Q: What does MS0 give for Ca<sub>2</sub>BiI [#166]?
A: The energy of formation is -1.23 eV per atom.

Task: estimate the DFT (PBEsol) result for Cd<sub>4</sub>Cu<sub>4</sub>S<sub>7</sub>Se [#156].
Answer: volume 20.7 Å³ per atom

Task: estimate the PET-OMat-S (machine-learned potential) result for Cs3RbS2 [P-4m2].
Answer: lowest optical phonon at the zone centre (negative if imaginary) 29.69 cm⁻¹

Task: estimate the DFT (PBEsol) result for MgY4Se7 [Cm] (+2% uniaxial strain along [010]).
Answer: calculated smallest direct gap 1.103 eV